Computed values

Q: What does rev-vdW-DF2 give for CH2CN adsorbed on N/Ti-terminated TiN(100)?
A: The net atoms-in-molecules (AIM) charge of the adsorbate is -0.66 e, the ΔWF on adsorption, 1.07 nm² per adsorbate is 0.46 eV and the highest unscaled harmonic adsorbate frequency ω_max is 3057 cm^-1.

Task: estimate the rev-vdW-DF2 result for AlH₃I adsorbed on the Al-terminated (110) surface of γ-TiAl (remark: a bond is so stretched that an adsorbate may be little more than its pieces).
Answer: net atoms-in-molecules (AIM) charge of the adsorbate -1.79 e, ΔWF on adsorption, 1.37 nm² per adsorbate 0.41 eV and highest unscaled harmonic adsorbate frequency ω_max 1333 cm^-1

Q: What does r2SCAN+rVV10 give for dicobalt hexacarbonyl tert-butylacetylene adsorbed on bare monoclinic HfO2(-111) (coverage 0.76 per nm², intact) (remark: at best metastable, as a reacted form is lower in r2SCAN+rVV10)?
A: The net QTAIM charge of the adsorbate is -0.22 e and the ΔE_vac on adsorption is -0.06 eV.

Q: What does r2SCAN+rVV10 give for SiMe3F adsorbed on α-cristobalite SiO2(101) with 4.9 single silanols per nm² (molecularly adsorbed at 0.61 per nm²)?
A: The net QTAIM charge of the adsorbate is 0.02 e and the ΔE_vac on adsorption is -0.41 eV.